Calculated properties

- missing O atom with S added, near the boundary of amorphous La2O3 on amorphous SiO2, at a depth of 1.8 Å in amorphous La2O3 from interface 1: TASK (remark: one site in one model; a metastable level in HSE06; the defect moves or rebonds away from this site; includes a wider rearrangement of the stack; an unsure charge correction; its depth differs with its charge; the same calculation in HSE06 missed its lab check) defect level (+4/+3) above E_V of a-La2O3 2.68 eV, defect level (+2/+1) above E_V of a-La2O3 2.01 eV